* triclinic C10H14O5 (P-1): r2SCAN+rVV10 shifted to the HSE06 gap onset of direct absorption at 1 per μm 4.63 eV, calculated onset above band gap 0.20 eV, onset of direct absorption at 10 per μm 5.00 eV, direct absorption at 589 nm 0.00 per μm, efficiency of an ideal solar cell 0.5 μm thick by direct absorption 0.0 %
* hexagonal CrSeS (P63mc): r2SCAN+rVV10 shear modulus 23.5 GPa, Young's modulus 59.0 GPa, Poisson ratio 0.25, density 4.85 g/cm³, hydrostatic bulk modulus 31.2 GPa, universal anisotropy index 4.8
* Li2NiP4O12 (Cc): r2SCAN+U calculated least direct gap 5.14 eV
* orthorhombic LiTlNpSe3 (Cmcm): r2SCAN+rVV10 magnetisation 0.22 T
* monoclinic Ca2NbVO6 (P21/c): r2SCAN+U mean Bader basin volume (Ca) 11.4 Å³, mean Bader basin volume (Nb) 8.8 Å³, mean Bader basin volume (V) 7.7 Å³, mean Bader basin volume (O) 12.8 Å³
* cubic Cs2PbMnCl6 (Fm-3m): r2SCAN+U+rVV10 energy above hull 8 meV/atom, density 4.03 g/cm³, formation energy with spin-orbit coupling -1.837 eV/atom
* monoclinic Sb3Te2S8 (C2/m): r2SCAN+rVV10 mean Bader charge (Sb) 1.25 e, mean Bader charge (Te) 1.06 e, mean Bader charge (S) -0.73 e
* triclinic CaNbO3 (P-1): r²SCAN elastic constant (C24) 0.1 GPa, elastic constant (C25) 7.7 GPa, elastic constant (C26) 2.4 GPa, elastic constant (C34) -6.0 GPa, elastic constant (C35) -21.1 GPa, elastic constant (C36) -2.2 GPa
* tetragonal BiPaV2O8 (I-4m2): r²SCAN sizes of spin moments (with spin-orbit coupling, Pa) 0.19 μB, net spin moment (with spin-orbit coupling) 1.95 μB per formula unit
* monoclinic KCu(HSeO3)2Cl (P2/c): r2SCAN+U field gradient Vzz (Se) -38.5 ×10²¹ V/m², field gradient's asymmetry (Se) 0.28, field gradient Vzz (Cl) 4.56 ×10²¹ V/m², field gradient's asymmetry (Cl) 0.54, quadrupole coupling size (Cl) 9.00 MHz, highest NQR line (Cl) 4.72 MHz
* monoclinic Ga4Al2Bi (C2/m): r²SCAN mean Bader basin volume (Ga) 20.1 Å³, mean Bader basin volume (Al) 15.2 Å³, mean Bader basin volume (Bi) 27.9 Å³
* monoclinic Na4P4O12·4H2O (P21/c): r²SCAN electron density of states mass 0.55 m_e, effective density of conduction states at 300 K 1e+19 per cm³, distance to the next conduction band 0.89 eV, hole mass 29 m_e, hole density of states mass 13 m_e, effective density of valence states at 300 K 1.2e+21 per cm³
* tetragonal LiCeF5 (I41/a): r²SCAN elastic constant (C16) -1.0 GPa
* triclinic Mg4In2Sn3 (P-1): r²SCAN reflectance (450 nm) 82 %, reflectance (550 nm) 82 %, reflectance (633 nm) 82 %, reflectance (650 nm) 82 %
* Ba2YNbO6 (C2/m): r²SCAN electrons per atom (filled shells, O 2p) 5.1, band centre from the valence band top (filled shells, O 2p) -1.59 eV
* triclinic AlSO2Cl3 (P-1): r2SCAN+SOC valence spin splitting 0.00 meV, valence spin splitting coefficient α 0.00 eV Å, conduction spin splitting 0.00 meV, conduction spin splitting coefficient α 0.00 eV Å
* MnCo2Al4 (R-3m): r²SCAN mean Bader basin volume (Mn) 13.2 Å³, mean Bader basin volume (Co) 24.5 Å³, mean Bader basin volume (Al) 7.6 Å³
* rhombohedral LaMg2Al9 (R-3m): r²SCAN elastic constant (C11) 109 GPa, elastic constant (C12) 55.5 GPa, elastic constant (C13) 47.3 GPa, elastic constant (C33) 132 GPa, elastic constant (C44) 34.6 GPa, elastic constant (C14) -1.2 GPa
* MnAg2Zn4 (Cmmm): r²SCAN absorption of a small sphere in water (400 to 700 nm) 13 μm²/μm³, absorption of a small sphere in water (700 to 1350 nm) 3.9 μm²/μm³
* Tl3Mo10O30 (C2/m): r2SCAN+U mean Bader charge (Tl) 0.90 e, mean Bader charge (Mo) 2.78 e, mean Bader charge (O) -1.02 e
* cubic La4CuGa12 (Im-3m): r²SCAN nearest neighbours (Cu–Ga) 2.70 Å, nearest neighbours (Ga–Ga) 2.83 Å, nearest neighbours (La–Ga) 3.15 Å
* Y(HCO2)3 (R3m): r2SCAN shifted to the HSE06 gap refractive index at long wavelengths 1.71, electronic permittivity 2.92, refractive index at 589 nm 1.73, birefringence at long wavelengths 0.020, birefringence at 589 nm 0.024, Abbe number 53
* hexagonal GdAg2Zn3 (P6/mmm): r²SCAN reflectance (450 nm) 37 %, reflectance (550 nm) 59 %, reflectance (633 nm) 67 %, reflectance (650 nm) 68 %
* orthorhombic LiSiON (Pca21): HSE06 calculated least direct gap 7.20 eV, calculated band gap with spin-orbit coupling 7.14 eV